First-principles data

Formula  Case  Method  Remark  Result
bare Ru(0001)  reaction Ru(tmm)(CO)3 → Ru(tmm)(CO)2* + CO* (Ru(tmm)(CO)3 = tricarbonyl(trimethylenemethane)ruthenium) at a full inhibitor layer of FC6H4NH2 (bound by FC6H4NH2 → C6H5NF* + ½ H2; 2.5 per nm²), 1.57 nm² cell, gas at 10 Pa  transition-state theory on r²SCAN+rVV10  not checked against measurements; from a constrained structure, not a true saddle; the inhibitors move aside, over an unknown barrier; the top may be a constrained point on the way into the layer; with estimated vibrations  log10 of the prefactor of the reaction from the adsorbed state in s⁻¹ (250 °C) 12.1; log10 of the rate constant of the reaction from the adsorbed state in s⁻¹ (250 °C) -6.5
non-crystalline HfO2 with 6.7 surface OH groups per square nanometer  tetrakis(dimethylamido)hafnium adsorbed on a full inhibitor layer of (dimethylamino)dimethyl(3,3,3-trifluoropropyl)silane (bound by SiMe2(C2H4CF3)(NMe2) + H* → SiC5H10F3* + C2H7N; 1.7 per nm²), 1.19 nm² cell  transition-state theory on optB88-vdW//r²SCAN+rVV10  not checked against measurements; one patch of a glass that a learned potential made; with estimated vibrations  Arrhenius activation energy of molecular desorption (250 °C) 0.93 eV; log10 of the rate constant of molecular desorption in s⁻¹ (150 °C) 7.9; log10 of the rate constant of molecular desorption in s⁻¹ (250 °C) 10.1; log10 of the rate constant of molecular desorption in s⁻¹ (350 °C) 11.5
non-crystalline SiO2 with 4.1 surface OH groups per square nanometer  reaction Mo(MeCp)(CO)2(NO) → Mo(MeCp)(CO)(NO)* + CO (Mo(MeCp)(CO)2(NO) = dicarbonyl(methylcyclopentadienyl)(nitrosyl)molybdenum) at a full inhibitor layer of acetic acid (bound by AcOH + OH* → C2H3O2* + H2O; 3.4 per nm²), less one molecule per cell,, 1.45 nm² cell  ωB97M-V//r²SCAN+rVV10  not checked against measurements; an unconfirmed saddle; one patch of a glass that a learned potential made; the slab has a lower form  transition-state energy (relative to the separated reactants) 0.88 eV; activation barrier (from the adsorbed state) 1.74 eV; shift of the transition-state energy by the inhibitor (inhibited less uninhibited surface, each at its best site) 0.37 eV
W(110) (clean surface)  MoCl5 adsorbed on a full inhibitor layer of acetone (bound by acetone → C3H5O* + ½ H2; 4.7 per nm²), 1.48 nm² cell, gas at 10 Pa  transition-state theory on rev-vdW-DF2//r²SCAN+rVV10  not checked against measurements; each molecule is taken to wait as the bound ion; the adsorbed precursor is ionized, so this holds only at about one per cell; with estimated vibrations  log10 of the equilibrium fractional coverage by the intact molecule, ignoring reactions (400 °C) -2.4
bare TiN(100) surface  tricarbonyl(trimethylenemethane)ruthenium adsorbed on a full inhibitor layer of imidazole (bound by imidazole → C3H3N2* + ½ H2; 3.9 per nm²), less one molecule per cell,, 1.78 nm² cell  r²SCAN+rVV10  not checked against measurements  molecular adsorption energy (negative if bound) -1.29 eV
Cu(111) (clean surface)  H2 adsorbed on a full inhibitor layer of isopropanol (bound by iPrOH → C3H7O* + ½ H2; 3.4 per nm²), 1.48 nm² cell  optB88-vdW//r²SCAN+rVV10  r2SCAN+rVV10 missed its lab check on layers' densities and losses  molecular adsorption energy (negative if bound) -0.09 eV